Relaxed structures from a DFT study of Ni on Ge's site at the Lomer edge dislocation in Ge (Fd-3m)

They can include metastable forms and reference structures, such as a clean host or a free molecule. Learned potentials proposed many of the starting structures, and made any amorphous part.

The defect in the dipole's cell (Ge559Ni, charge -1, net moment 1 μB), relaxed in r2SCAN:
560
Lattice="19.962 -20.1924 -2.0262 19.9653 20.1924 1.9898 0 0 16.0607" pbc="T T T"
Ge 20.047 -18.035 -0.018
Ge 22.151 -16.59 -0.021
Ge 18.169 -16.548 -0.018
Ge 20.49 -12.265 -0.018
Ge 24.5 -12.267 -0.023
Ge 16.589 -12.205 -0.014
Ge 12.661 -12.083 -0.011
Ge 10.643 -10.766 -0.009
Ge 14.665 -10.757 -0.012
Ge 18.561 -10.785 -0.015
Ge 22.5 -10.814 -0.021
Ge 26.57 -10.845 -0.025
Ge 8.647 -6.778 -0.006
Ge 12.648 -6.767 -0.01
Ge 16.538 -6.578 -0.001
Ge 20.403 -6.473 -0.014
Ge 24.435 -6.445 -0.023
Ge 28.568 -6.315 -0.031
Ge 32.663 -6.309 -0.031
Ge 10.644 -5.477 -0.008
Ge 6.784 -5.268 -0.006
Ge 14.512 -5.256 -0.009
Ge 18.378 -5.015 0.003
Ge 22.346 -5.019 -0.013
Ge 26.418 -4.963 -0.026
Ge 34.821 -4.958 -0.031
Ge 30.615 -4.777 -0.029
Ge 9.4 -1.312 -0.009
Ge 11.893 -1.311 -0.01
Ge 5.637 -0.823 -0.004
Ge 15.662 -0.809 -0.013
Ge 1.606 -0.748 -0.002
Ge 19.707 -0.733 -0.018
Ge 23.72 -0.708 0.014
Ge 37.494 -0.693 -0.035
Ge 27.828 -0.557 -0.019
Ge 33.389 -0.553 -0.031
Ge 19.684 -19.444 1.99
Ge 22.334 -15.154 1.987
Ge 18.355 -15.13 1.99
Ge 20.393 -13.695 1.988
Ge 24.424 -13.735 1.984
Ge 16.518 -13.578 1.994
Ge 10.646 -9.428 1.998
Ge 14.668 -9.414 1.995
Ge 18.565 -9.388 1.993
Ge 22.503 -9.359 1.986
Ge 26.573 -9.34 1.983
Ge 30.612 -9.337 1.979
Ge 8.627 -8.111 2.001
Ge 12.658 -8.101 1.997
Ge 16.595 -7.965 1.996
Ge 20.493 -7.906 1.991
Ge 24.506 -7.911 1.986
Ge 28.59 -7.829 1.981
Ge 10.649 -4.174 1.999
Ge 6.873 -3.905 2.001
Ge 14.431 -3.893 1.998
Ge 18.21 -3.572 2.019
Ge 22.191 -3.569 1.987
Ge 26.292 -3.51 1.977
Ge 34.953 -3.495 1.977
Ge 30.614 -3.239 1.977
Ge 8.876 -2.6 1.999
Ge 12.421 -2.598 1.999
Ge 5.194 -2.221 2.004
Ge 16.105 -2.201 1.998
Ge 20.109 -2.077 2.025
Ge 24.13 -2.104 2.035
Ge 37.151 -2.112 1.972
Ge 28.253 -1.977 1.985
Ge 32.981 -1.972 1.976
Ge 8.274 1.972 2.002
Ge 13.011 1.976 1.995
Ge 4.105 2.113 2.006
Ge 17.174 2.139 1.997
Ge 25.146 2.189 2.012
Ge 36.061 2.222 1.974
Ge 28.832 2.597 1.984
Ge 32.381 2.602 1.98
Ge 10.642 3.24 1.998
Ge 6.302 3.496 2.002
Ge 14.976 3.503 1.992
Ge 23.02 3.535 2.04
Ge 19.11 3.601 1.986
Ge 26.817 3.885 1.989
Ge 34.383 3.908 1.977
Ge 30.604 4.173 1.981
Ge 8.62 7.829 1.999
Ge 12.67 7.827 1.996
Ge 16.747 7.92 1.994
Ge 20.763 7.906 1.995
Ge 24.66 7.963 1.99
Ge 28.596 8.099 1.983
Ge 10.648 9.335 1.997
Ge 14.683 9.346 1.994
Ge 18.755 9.362 1.992
Ge 22.691 9.388 1.988
Ge 26.585 9.413 1.985
Ge 24.738 13.579 1.985
Ge 16.831 13.737 1.994
Ge 20.862 13.695 1.99
Ge 22.901 15.13 1.988
Ge 18.922 15.156 1.991
Ge 21.108 2.025 2.172
Ge 20.047 -18.035 3.998
Ge 22.152 -16.59 3.995
Ge 18.169 -16.548 3.998
Ge 20.49 -12.266 3.997
Ge 24.501 -12.267 3.992
Ge 16.589 -12.206 4.001
Ge 12.661 -12.083 4.003
Ge 10.642 -10.766 4.005
Ge 14.665 -10.757 4.002
Ge 18.561 -10.786 3.999
Ge 22.5 -10.814 3.993
Ge 26.571 -10.845 3.99
Ge 8.646 -6.778 4.008
Ge 12.646 -6.768 4.004
Ge 16.531 -6.588 4.001
Ge 20.407 -6.472 3.995
Ge 24.434 -6.44 3.992
Ge 28.567 -6.314 3.989
Ge 32.662 -6.307 3.986
Ge 10.643 -5.478 4.006
Ge 6.783 -5.268 4.008
Ge 14.51 -5.259 4.003
Ge 18.369 -5.031 3.997
Ge 22.345 -5.012 3.994
Ge 26.421 -4.961 3.991
Ge 34.821 -4.958 3.984
Ge 30.614 -4.774 3.988
Ge 9.403 -1.31 4.006
Ge 11.897 -1.308 4.007
Ge 5.637 -0.823 4.012
Ge 15.67 -0.8 4
Ge 1.606 -0.747 4.014
Ge 23.611 -0.686 3.996
Ge 37.494 -0.693 3.98
Ge 27.834 -0.567 3.991
Ge 33.389 -0.553 3.984
Ge 19.827 -0.522 3.994
Ge 7.866 0.555 4.01
Ge 13.428 0.563 4.003
Ge 3.761 0.694 4.013
Ge 17.546 0.727 3.999
Ni 21.7 0.729 3.994
Ge 25.572 0.748 3.994
Ge 35.618 0.823 3.982
Ge 29.364 1.302 3.987
Ge 31.855 1.314 3.987
Ge 10.643 4.777 4.006
Ge 6.435 4.96 4.009
Ge 14.849 4.962 4.002
Ge 18.898 5.025 3.998
Ge 22.889 5.025 3.997
Ge 26.744 5.256 3.991
Ge 34.472 5.269 3.985
Ge 30.611 5.477 3.987
Ge 8.593 6.309 4.007
Ge 12.695 6.31 4.005
Ge 16.823 6.456 4.001
Ge 20.852 6.47 3.998
Ge 24.723 6.585 3.993
Ge 28.607 6.766 3.99
Ge 32.608 6.777 3.986
Ge 14.684 10.849 4.003
Ge 18.756 10.816 4
Ge 22.694 10.786 3.994
Ge 26.588 10.756 3.992
Ge 24.666 12.206 3.993
Ge 16.756 12.269 4.001
Ge 20.766 12.266 3.997
Ge 12.673 12.367 4.004
Ge 23.086 16.549 3.996
Ge 19.104 16.591 3.999
Ge 21.208 18.036 3.996
Ge 21.108 2.025 5.816
Ge 19.684 -19.444 6.006
Ge 22.333 -15.154 6.003
Ge 18.354 -15.129 6.006
Ge 20.393 -13.695 6.003
Ge 24.424 -13.735 5.999
Ge 16.517 -13.578 6.009
Ge 10.646 -9.429 6.013
Ge 14.669 -9.414 6.008
Ge 18.565 -9.388 6.006
Ge 22.503 -9.359 6.001
Ge 26.573 -9.34 5.998
Ge 30.612 -9.336 5.997
Ge 8.628 -8.111 6.016
Ge 12.658 -8.101 6.011
Ge 16.595 -7.965 6.005
Ge 20.493 -7.906 6.001
Ge 24.506 -7.911 5.997
Ge 28.59 -7.828 5.998
Ge 10.647 -4.176 6.014
Ge 6.873 -3.906 6.016
Ge 14.43 -3.894 6.009
Ge 18.209 -3.57 5.972
Ge 22.191 -3.568 5.999
Ge 26.292 -3.509 6.005
Ge 34.954 -3.494 5.992
Ge 30.614 -3.239 5.998
Ge 8.875 -2.6 6.013
Ge 12.42 -2.6 6.014
Ge 5.194 -2.222 6.019
Ge 16.104 -2.201 6.003
Ge 20.11 -2.074 5.968
Ge 24.13 -2.104 5.956
Ge 37.151 -2.112 5.988
Ge 28.254 -1.978 5.996
Ge 32.982 -1.972 5.991
Ge 8.274 1.973 6.017
Ge 13.012 1.976 6.011
Ge 4.105 2.113 6.021
Ge 17.175 2.139 6
Ge 25.143 2.189 5.975
Ge 36.061 2.222 5.989
Ge 28.831 2.596 5.99
Ge 32.38 2.602 5.995
Ge 10.643 3.24 6.014
Ge 6.302 3.496 6.017
Ge 14.976 3.503 6.014
Ge 23.017 3.537 5.958
Ge 19.11 3.601 6.011
Ge 26.815 3.884 5.991
Ge 34.382 3.907 5.993
Ge 30.603 4.172 5.993
Ge 8.621 7.829 6.015
Ge 12.67 7.828 6.012
Ge 16.747 7.921 6.008
Ge 20.763 7.906 6
Ge 24.66 7.963 5.997
Ge 28.596 8.099 5.997
Ge 10.647 9.336 6.014
Ge 14.683 9.347 6.012
Ge 18.755 9.362 6.007
Ge 22.69 9.388 6.001
Ge 26.585 9.413 5.999
Ge 24.737 13.579 6
Ge 16.831 13.737 6.009
Ge 20.862 13.696 6.005
Ge 22.9 15.13 6.003
Ge 18.922 15.156 6.006
Ge 20.047 -18.034 8.013
Ge 22.152 -16.589 8.01
Ge 18.17 -16.548 8.013
Ge 20.49 -12.265 8.012
Ge 24.501 -12.267 8.007
Ge 16.588 -12.205 8.016
Ge 12.66 -12.083 8.017
Ge 10.641 -10.767 8.019
Ge 14.664 -10.758 8.015
Ge 18.56 -10.785 8.013
Ge 22.499 -10.814 8.007
Ge 26.57 -10.844 8.005
Ge 8.645 -6.782 8.025
Ge 12.647 -6.769 8.018
Ge 16.537 -6.577 8.001
Ge 20.402 -6.472 8.004
Ge 24.435 -6.445 8.006
Ge 28.567 -6.314 8.009
Ge 32.663 -6.307 8.003
Ge 10.643 -5.479 8.022
Ge 6.783 -5.27 8.024
Ge 14.511 -5.256 8.016
Ge 18.378 -5.013 7.99
Ge 22.346 -5.018 8.002
Ge 26.417 -4.963 8.008
Ge 34.821 -4.958 7.999
Ge 30.614 -4.776 8.003
Ge 9.4 -1.312 8.021
Ge 11.893 -1.31 8.022
Ge 5.637 -0.823 8.027
Ge 15.661 -0.809 8.013
Ge 1.605 -0.747 8.029
Ge 19.707 -0.732 8.01
Ge 23.719 -0.708 7.976
Ge 37.494 -0.692 7.995
Ge 27.828 -0.557 8
Ge 33.389 -0.553 7.999
Ge 7.865 0.555 8.025
Ge 13.425 0.558 8.017
Ge 3.761 0.694 8.029
Ge 17.538 0.706 8.001
Ge 21.579 0.781 7.952
Ge 25.592 0.814 7.998
Ge 35.617 0.824 7.997
Ge 29.361 1.311 8.001
Ge 31.853 1.313 8.002
Ge 10.644 4.777 8.022
Ge 6.435 4.96 8.025
Ge 14.848 4.963 8.019
Ge 18.904 5.035 8.009
Ge 22.868 4.999 7.977
Ge 26.74 5.251 7.997
Ge 34.471 5.269 8
Ge 30.608 5.475 8.001
Ge 8.593 6.31 8.023
Ge 12.694 6.311 8.022
Ge 16.82 6.458 8.019
Ge 20.855 6.476 8.008
Ge 24.71 6.566 7.987
Ge 28.603 6.764 8.002
Ge 32.605 6.776 7.999
Ge 14.684 10.85 8.019
Ge 18.756 10.817 8.014
Ge 22.694 10.785 8.007
Ge 26.589 10.756 8.006
Ge 24.666 12.206 8.007
Ge 16.756 12.27 8.017
Ge 20.766 12.267 8.012
Ge 12.673 12.368 8.021
Ge 23.086 16.548 8.011
Ge 19.104 16.591 8.014
Ge 21.209 18.036 8.011
Ge 19.684 -19.444 10.021
Ge 22.334 -15.154 10.018
Ge 18.355 -15.129 10.021
Ge 20.393 -13.693 10.019
Ge 24.424 -13.735 10.015
Ge 16.518 -13.576 10.024
Ge 10.644 -9.431 10.027
Ge 14.67 -9.41 10.018
Ge 18.563 -9.386 10.019
Ge 22.501 -9.36 10.015
Ge 26.573 -9.34 10.014
Ge 30.611 -9.336 10.013
Ge 8.622 -8.12 10.031
Ge 12.657 -8.1 10.026
Ge 16.598 -7.957 10.014
Ge 20.491 -7.905 10.015
Ge 24.504 -7.913 10.013
Ge 28.59 -7.829 10.014
Ge 10.644 -4.176 10.029
Ge 6.871 -3.907 10.031
Ge 14.425 -3.897 10.026
Ge 18.179 -3.625 10.015
Ge 22.162 -3.594 10.014
Ge 26.27 -3.495 10.01
Ge 34.951 -3.494 10.007
Ge 30.608 -3.238 10.01
Ge 8.873 -2.6 10.029
Ge 12.417 -2.601 10.029
Ge 5.193 -2.222 10.034
Ge 16.101 -2.209 10.02
Ge 20.059 -2.144 10.018
Ge 24.074 -2.101 10.005
Ge 37.149 -2.112 10.003
Ge 28.238 -1.967 10.011
Ge 32.978 -1.97 10.006
Ge 8.275 1.972 10.032
Ge 13.018 1.972 10.025
Ge 4.105 2.113 10.036
Ge 17.189 2.112 10.016
Ge 21.2 2.146 10.002
Ge 25.152 2.209 10.009
Ge 36.062 2.223 10.005
Ge 28.836 2.602 10.009
Ge 32.381 2.601 10.009
Ge 10.646 3.24 10.029
Ge 6.303 3.496 10.032
Ge 14.989 3.496 10.024
Ge 19.102 3.604 10.017
Ge 23.075 3.63 10.016
Ge 26.827 3.897 10.01
Ge 34.383 3.907 10.008
Ge 30.609 4.176 10.01
Ge 8.621 7.829 10.031
Ge 12.67 7.828 10.029
Ge 16.748 7.921 10.025
Ge 20.765 7.908 10.016
Ge 24.653 7.95 10.002
Ge 28.594 8.096 10.01
Ge 10.648 9.336 10.031
Ge 14.682 9.348 10.028
Ge 18.755 9.363 10.021
Ge 22.693 9.387 10.014
Ge 26.58 9.404 10.007
Ge 24.738 13.577 10.015
Ge 16.832 13.737 10.025
Ge 20.863 13.694 10.021
Ge 22.901 15.129 10.018
Ge 18.923 15.155 10.021
Ge 20.047 -18.034 12.028
Ge 22.152 -16.589 12.025
Ge 18.17 -16.548 12.028
Ge 20.489 -12.264 12.027
Ge 24.499 -12.266 12.022
Ge 16.589 -12.202 12.031
Ge 12.664 -12.077 12.034
Ge 10.643 -10.765 12.037
Ge 18.561 -10.781 12.029
Ge 22.498 -10.813 12.024
Ge 26.57 -10.846 12.02
Ge 14.67 -10.748 12.032
Ge 8.643 -6.782 12.037
Ge 12.644 -6.769 12.034
Ge 16.524 -6.597 12.03
Ge 20.399 -6.481 12.026
Ge 24.431 -6.447 12.022
Ge 28.559 -6.308 12.019
Ge 32.66 -6.306 12.016
Ge 10.64 -5.48 12.035
Ge 6.782 -5.27 12.038
Ge 14.508 -5.26 12.034
Ge 18.361 -5.045 12.027
Ge 22.341 -5.025 12.025
Ge 26.403 -4.951 12.021
Ge 34.82 -4.958 12.014
Ge 30.61 -4.773 12.018
Ge 9.399 -1.312 12.037
Ge 11.892 -1.311 12.037
Ge 5.637 -0.823 12.042
Ge 15.659 -0.816 12.03
Ge 1.605 -0.747 12.044
Ge 19.692 -0.742 12.027
Ge 23.727 -0.698 12.025
Ge 37.493 -0.692 12.01
Ge 27.828 -0.555 12.021
Ge 33.388 -0.553 12.014
Ge 7.865 0.555 12.04
Ge 13.427 0.556 12.033
Ge 3.761 0.694 12.044
Ge 17.533 0.701 12.029
Ge 21.573 0.751 12.026
Ge 25.599 0.823 12.024
Ge 35.617 0.824 12.012
Ge 29.361 1.313 12.018
Ge 31.854 1.313 12.018
Ge 10.646 4.777 12.037
Ge 6.435 4.96 12.04
Ge 14.856 4.956 12.033
Ge 18.916 5.031 12.028
Ge 22.895 5.048 12.027
Ge 26.746 5.257 12.021
Ge 34.473 5.27 12.016
Ge 30.613 5.479 12.019
Ge 8.594 6.309 12.038
Ge 12.699 6.307 12.035
Ge 16.827 6.454 12.032
Ge 20.858 6.486 12.029
Ge 24.731 6.597 12.024
Ge 28.609 6.767 12.02
Ge 32.61 6.78 12.017
Ge 26.581 10.741 12.023
Ge 18.758 10.815 12.03
Ge 22.696 10.781 12.025
Ge 14.683 10.851 12.034
Ge 24.667 12.203 12.023
Ge 16.756 12.269 12.032
Ge 20.768 12.264 12.027
Ge 12.673 12.368 12.035
Ge 23.085 16.549 12.026
Ge 19.103 16.591 12.029
Ge 21.208 18.036 12.026
Ge 19.684 -19.444 14.035
Ge 22.333 -15.154 14.033
Ge 18.354 -15.129 14.036
Ge 20.393 -13.694 14.034
Ge 24.423 -13.735 14.03
Ge 16.518 -13.576 14.038
Ge 10.647 -9.427 14.045
Ge 14.672 -9.409 14.045
Ge 18.564 -9.386 14.04
Ge 22.502 -9.36 14.032
Ge 26.573 -9.341 14.028
Ge 30.612 -9.339 14.022
Ge 8.628 -8.11 14.047
Ge 12.659 -8.099 14.043
Ge 16.599 -7.957 14.048
Ge 20.492 -7.905 14.038
Ge 24.505 -7.913 14.031
Ge 28.59 -7.83 14.024
Ge 10.644 -4.177 14.043
Ge 6.871 -3.907 14.046
Ge 14.425 -3.898 14.042
Ge 18.18 -3.626 14.038
Ge 22.162 -3.594 14.034
Ge 26.27 -3.495 14.032
Ge 34.951 -3.494 14.022
Ge 30.608 -3.238 14.026
Ge 8.873 -2.6 14.044
Ge 12.417 -2.602 14.044
Ge 5.193 -2.222 14.049
Ge 16.101 -2.21 14.041
Ge 20.058 -2.144 14.036
Ge 24.073 -2.101 14.046
Ge 37.15 -2.112 14.018
Ge 28.238 -1.967 14.032
Ge 32.979 -1.97 14.022
Ge 8.276 1.972 14.047
Ge 13.018 1.972 14.041
Ge 17.189 2.112 14.041
Ge 21.2 2.146 14.049
Ge 25.152 2.209 14.039
Ge 36.062 2.223 14.02
Ge 28.836 2.601 14.027
Ge 32.382 2.601 14.026
Ge 10.646 3.24 14.044
Ge 6.303 3.496 14.047
Ge 14.989 3.496 14.042
Ge 19.102 3.604 14.041
Ge 23.076 3.629 14.041
Ge 26.828 3.897 14.03
Ge 34.383 3.908 14.023
Ge 30.609 4.176 14.026
Ge 8.621 7.828 14.045
Ge 12.672 7.826 14.042
Ge 16.749 7.921 14.038
Ge 20.766 7.908 14.04
Ge 24.654 7.949 14.046
Ge 28.595 8.096 14.03
Ge 10.649 9.333 14.043
Ge 14.683 9.346 14.039
Ge 18.755 9.362 14.04
Ge 22.694 9.387 14.036
Ge 26.581 9.405 14.039
Ge 24.737 13.577 14.03
Ge 16.831 13.737 14.039
Ge 20.862 13.694 14.035
Ge 22.9 15.129 14.033
Ge 18.922 15.155 14.036
Ge 4.105 2.113 14.051
Ge 13.426 0.558 16.05
Ge 35.618 0.824 16.027
Ge 29.361 1.31 16.035
Ge 31.854 1.313 16.033
Ge 14.849 4.962 16.047
Ge 18.905 5.035 16.047
Ge 26.741 5.25 16.044
Ge 34.472 5.271 16.03
Ge 30.609 5.477 16.034
Ge 12.695 6.309 16.048
Ge 16.821 6.457 16.044
Ge 20.856 6.476 16.049
Ge 28.604 6.765 16.038
Ge 32.607 6.779 16.03
Ge 14.684 10.848 16.047
Ge 18.756 10.816 16.047
Ge 22.695 10.785 16.042
Ge 26.59 10.756 16.04
Ge 24.667 12.206 16.039
Ge 16.755 12.269 16.047
Ge 20.766 12.267 16.042
Ge 12.674 12.366 16.048
Ge 23.085 16.548 16.041
Ge 19.103 16.59 16.044
Ge 21.208 18.035 16.041
Ge 7.865 0.555 16.055
Ge 3.761 0.693 16.059
Ge 17.539 0.706 16.057
Ge 21.579 0.78 16.101
Ge 25.592 0.814 16.05
Ge 10.644 4.777 16.051
Ge 6.434 4.96 16.055
Ge 22.869 4.998 16.079
Ge 8.593 6.309 16.052
Ge 24.711 6.566 16.061
